Computed values

HSEsol gives NaBaSrO6I (F-43m) (remark: doubtful: the cell and its end members may not have kept one structure) a mixing enthalpy with respect to Fm-3m NaBa₂O₆I and Fm-3m NaSr₂O₆I of 6.218 meV per atom.